Simulation summary

According to DFT (r2SCAN), PtZnSi (Pnma) has a shortest Pt–Si distance of 2.44 Å and a shortest Pt–Zn distance of 2.66 Å.